{"compound": "Sn2GePb", "space_group": "Pm, monoclinic", "method": "LAK", "average DOS within approximately ±0.4 eV of the Fermi level [states/eV per atom]": 0.151}